{"formula": "Al5In3PAs7", "sg": "#8", "case": "neutral Al on the As site (Al_{As}) (site 7 of 7), relative to the pure elements, supercell of 48 atoms", "xc": "DFT (r2SCAN)", "formation energy [eV]": 4.0}
{"formula": "Mg3Hf2TaN6", "sg": "C2/m", "case": "neutral Hf-on-Mg antisite (site 1 of 2), 36-atom cell, from the pure elements", "xc": "DFT (r2SCAN)", "formation energy [eV]": -1.3}
{"formula": "Ti2HfZr3GeSi2", "sg": "#38", "xc": "MS-B86bl", "remark": "doubtful: it includes the strain energy of another functional's geometry", "energy of mixing from Zr3Ti3GeSi2 and Zr3Hf3GeSi2 in the P-62m structure [meV/atom]": 5.457}
{"formula": "CuNi3 (11-20) surface", "sg": "#166", "case": "4.9 Å thick", "xc": "DFT-PBEsol", "density of states within about 0.2 eV of the Fermi level [states/eV per atom]": 1.735, "spin polarisation near the Fermi level [%]": -79.32, "largest spin moment on one atom [μB]": 0.744}